## AgCuVO4 (Pnma)
r²SCAN+U results
bulk modulus K: 99 GPa